First-principles data

- SrCaInSn (F-43m): r²SCAN ε_2^inter(0.5 eV) 30, ε_2^inter(0.75 eV) 21, ε_2^inter(1 eV) 17, ε_2^inter(1.25 eV) 17, ε_2^inter(1.5 eV) 14, ε_2^inter(2 eV) 8.8
- CaCuGe3 (I4mm): r²SCAN ε_2^inter(3 eV) 21, ε_2^inter(5 eV) 7.0
- Ni3Si (I4/mmm): r²SCAN ε_2^inter(0.5 eV) 53, ε_2^inter(0.75 eV) 41, ε_2^inter(1 eV) 38, ε_2^inter(1.25 eV) 35, ε_2^inter(1.5 eV) 29, ε_2^inter(2 eV) 18
- CaRhSi2 (Pnma): r²SCAN ε_2^inter(0.5 eV) 33, ε_2^inter(0.75 eV) 29, ε_2^inter(1 eV) 32, ε_2^inter(1.25 eV) 32, ε_2^inter(1.5 eV) 23, ε_2^inter(2 eV) 18
- CaCoPt2Si2 (Cmmm): r²SCAN ε_2^inter(3 eV) 9.6, ε_2^inter(5 eV) 5.8
- LaYPdAg (Amm2): r²SCAN ε_2^inter(3 eV) 8.0, ε_2^inter(5 eV) 5.1
- Mg4Pd15Te (P4/mmm): r²SCAN ε_2^inter(0.5 eV) 117, ε_2^inter(0.75 eV) 56, ε_2^inter(1 eV) 38, ε_2^inter(1.25 eV) 27, ε_2^inter(1.5 eV) 25, ε_2^inter(2 eV) 20
- Hf2Sn (Cmmm): r²SCAN ε_2^inter(0.5 eV) 65, ε_2^inter(0.75 eV) 60, ε_2^inter(1 eV) 34, ε_2^inter(1.25 eV) 24, ε_2^inter(1.5 eV) 25, ε_2^inter(2 eV) 22
- Mg2Ir5GaSi2 (P4/mbm): r²SCAN ε_2^inter(0.5 eV) 87, ε_2^inter(0.75 eV) 43, ε_2^inter(1 eV) 26, ε_2^inter(1.25 eV) 23, ε_2^inter(1.5 eV) 19, ε_2^inter(2 eV) 14
- TaV3Ru4 (R-3m): r²SCAN ε_2^inter(3 eV) 30, ε_2^inter(5 eV) 14
- Hf3PtC (Cmcm): r²SCAN ε_2^inter(0.5 eV) 50, ε_2^inter(0.75 eV) 49, ε_2^inter(1 eV) 34, ε_2^inter(1.25 eV) 30, ε_2^inter(1.5 eV) 26, ε_2^inter(2 eV) 18
- Ba2Sn3 (Cmce): r²SCAN ε_2^inter(3 eV) 11, ε_2^inter(5 eV) 5.8
- HfP2 (Pnma): r²SCAN ε_2^inter(0.5 eV) 22, ε_2^inter(0.75 eV) 26, ε_2^inter(1 eV) 30, ε_2^inter(1.25 eV) 22, ε_2^inter(1.5 eV) 17, ε_2^inter(2 eV) 16
- BiPt2Se3 (P-3m1): r2SCAN+rVV10 ε_2^inter(0.5 eV) 95, ε_2^inter(0.75 eV) 48, ε_2^inter(1 eV) 30, ε_2^inter(1.25 eV) 18, ε_2^inter(1.5 eV) 16, ε_2^inter(2 eV) 17
- TiMnRuIr (F-43m): r²SCAN ε_2^inter(0.5 eV) 54, ε_2^inter(0.75 eV) 14, ε_2^inter(1 eV) 24, ε_2^inter(1.25 eV) 37, ε_2^inter(1.5 eV) 33, ε_2^inter(2 eV) 30
- Hf2TiTaN (P4/mmm): r²SCAN ε_2^inter(3 eV) 14, ε_2^inter(5 eV) 9.3
- Mg3NbPt12 (P4/mmm): r²SCAN ε_2^inter(0.5 eV) 52, ε_2^inter(0.75 eV) 49, ε_2^inter(1 eV) 45, ε_2^inter(1.25 eV) 36, ε_2^inter(1.5 eV) 35, ε_2^inter(2 eV) 35
- La3Pt2Ge3 (Cmcm): r²SCAN ε_2^inter(0.5 eV) 31, ε_2^inter(0.75 eV) 38, ε_2^inter(1 eV) 29, ε_2^inter(1.25 eV) 21, ε_2^inter(1.5 eV) 18, ε_2^inter(2 eV) 14
- Y2ZrIn (P4/mmm): r²SCAN ε_2^inter(3 eV) 9.6, ε_2^inter(5 eV) 6.7
- NiZrSe2 (P2/m): r²SCAN ε_2^inter(0.5 eV) 23, ε_2^inter(0.75 eV) 25, ε_2^inter(1 eV) 24, ε_2^inter(1.25 eV) 23, ε_2^inter(1.5 eV) 17, ε_2^inter(2 eV) 14
- TiPd3Sn (Cmcm): r²SCAN ε_2^inter(0.5 eV) 30, ε_2^inter(0.75 eV) 29, ε_2^inter(1 eV) 28, ε_2^inter(1.25 eV) 21, ε_2^inter(1.5 eV) 26, ε_2^inter(2 eV) 20
- ZrAgZn11 (C2/m): r²SCAN ε_2^inter(0.5 eV) 73, ε_2^inter(0.75 eV) 58, ε_2^inter(1 eV) 39, ε_2^inter(1.25 eV) 28, ε_2^inter(1.5 eV) 25, ε_2^inter(2 eV) 24
- Ca2NiCu (P21/m): r²SCAN ε_2^inter(3 eV) 8.5, ε_2^inter(5 eV) 2.9
- Y4AgIn3 (P4/mmm): r²SCAN ε_2^inter(3 eV) 11, ε_2^inter(5 eV) 5.8